Computed values

We ran HSE06 on the (11-20) surface of PbSn2Se2Te (P3m1) (8.6 Å film) and found that its E<sub>surf</sub> is 0.17 J/m².

When a (1 0 0)-oriented surface of Y<sub>3</sub>AsS<sub>2</sub> (Immm) (slab thickness = 5.9 Å) is calculated with rev-vdW-DF2 (remark: doubtful: it includes the strain energy of another functional's geometry), the E<sub>surf</sub> is 1.36 J/m².

We ran PET-OMat-S (machine-learned potential) on a (1 0 0)-oriented surface of Rb<sub>5</sub>Cl<sub>4</sub>I (C2/m) (slab thickness = 13.7 Å) and found that its E<sub>surf</sub> is 0.20 J/m².

We ran r2SCAN+SOC on a (1 1 0)-oriented surface of AgInSn<sub>2</sub> (P4/mmm) (slab thickness = 11.7 Å) and found that its E<sub>surf</sub> is 0.38 J/m².

When a (0 1 0)-oriented surface of ScIrO<sub>4</sub> (P2<sub>1</sub>/c) (slab thickness = 7.6 Å) is calculated with HISS+SOC (remark: doubtful: it includes the strain energy of another functional's geometry), the E<sub>surf</sub> is 1.79 J/m².

When a (1 1 0)-oriented surface of Hf<sub>4</sub>MnFe<sub>3</sub> (P4/mmm) (slab thickness = 4.4 Å) is calculated with r²SCAN (remark: doubtful), the E<sub>surf</sub> is 1.98 J/m².

We ran PET-OMat-S (machine-learned potential) on a (11-20)-oriented surface of SrMgAg<sub>2</sub>Ga<sub>2</sub> (P-3m1) (slab thickness = 9.0 Å) and found that its E<sub>surf</sub> is 0.72 J/m².

When a (0 1 0)-oriented surface of Pb<sub>5</sub>HgTe<sub>6</sub> (C2/m) (slab thickness = 20.3 Å) is calculated with PET-MAD-S 1.6 (machine-learned potential), the E<sub>surf</sub> is 0.26 J/m².

When a (0 1 0)-oriented surface of Pb<sub>3</sub>SSe<sub>2</sub> (P2<sub>1</sub>/m) (slab thickness = 4.3 Å) is calculated with HSE06, the E<sub>surf</sub> is 0.17 J/m².

When a (0 1 0)-oriented surface of NbRu<sub>2</sub>NiAl<sub>2</sub> (Amm2) (slab thickness = 4.2 Å) is calculated with vdW-DF3-opt1 (remark: doubtful: it includes the strain energy of another functional's geometry), the E<sub>surf</sub> is 2.27 J/m².

We ran OFR2 on a (1 1 0)-oriented surface of IrRh<sub>2</sub>Al<sub>3</sub> (P4/mmm) (slab thickness = 8.4 Å) (remark: doubtful: it includes the strain energy of another functional's geometry) and found that its E<sub>surf</sub> is 2.04 J/m².

When the (010) surface of LaRh2Zn5 (Immm) (7.5 Å film) is calculated with PBEsol, the E<sub>surf</sub> is 1.15 J/m².